{"compound": "Zn3STe2", "space_group": "P3m1, No. 156", "system": "(11-20) surface plane, 4.1 Å slab", "method": "HSE06@PBE", "calculated band-gap energy [eV]": 3.5}